r²SCAN gives Zr4C2Bi (R-3m) an average Zr Bader charge of 1.34 e, an average C Bader charge of -2.24 e and an average Bi Bader charge of -0.89 e.